Calculated properties

Compound, Space group, Functional, Volume per atom [Å^3/atom]
PrZrGe, I4/mmm, r2SCAN, 25.2
BaPoO₃, P2₁/m, r2SCAN, 19.2